Simulation summary

compound; space group; theory; computed electronic band gap [eV]
AgTlSe; No. 216; hybrid DFT (HSE06); 0.5
LiIn3Br6; P21/c; hybrid DFT (HSE06); 2.2
BiTlO2; No. 15; G0W0 with spin-orbit coupling; 2.1
TiGeO3; No. 148; hybrid DFT (HSE06); 2.0